First-principles data

Formula; Symmetry; experiment; Theory; Remark; Result
LaAuSb2; P4/nmm; -; LDA; -; "single-crystal elastic constant C11 130 GPa; single-crystal elastic constant C12 55.6 GPa; single-crystal elastic constant C13 63.6 GPa; single-crystal elastic constant C33 96.2 GPa; single-crystal elastic constant C66 48.1 GPa"
body-centered cubic Rb; -; C11 3 GPa (bcc, 298 K), C12 2.5 GPa (cubic, single crystal, 170 K), C44 1.7 GPa (bcc, 298 K); BEEF-vdW; from a calculation that gave no moduli; "single-crystal elastic constant C11 3.2 GPa; single-crystal elastic constant C12 2.7 GPa; single-crystal elastic constant C13 2.7 GPa; single-crystal elastic constant C33 3.2 GPa; single-crystal elastic constant C44 1.9 GPa; single-crystal elastic constant C66 1.9 GPa"
Cs; Im-3m; C11 2.47 GPa (bcc, single crystal, 78 K), C12 2.06 GPa (cubic, single crystal, 78 K), C44 1.48 GPa (bcc, single crystal, 78 K); BEEF-vdW; from a calculation that gave no moduli; "single-crystal elastic constant C11 2.2 GPa; single-crystal elastic constant C12 1.9 GPa; single-crystal elastic constant C13 1.9 GPa; single-crystal elastic constant C33 2.2 GPa; single-crystal elastic constant C44 1.4 GPa; single-crystal elastic constant C66 1.4 GPa"
Li; Im-3m; C11 13.5 GPa (cubic, single crystal, 298 K, adiabatic), C12 11.3 GPa (single crystal, 298 K); LAK; from a calculation that gave no moduli; "single-crystal elastic constant C11 12.9 GPa; single-crystal elastic constant C12 12.1 GPa; single-crystal elastic constant C13 12.1 GPa; single-crystal elastic constant C33 12.9 GPa"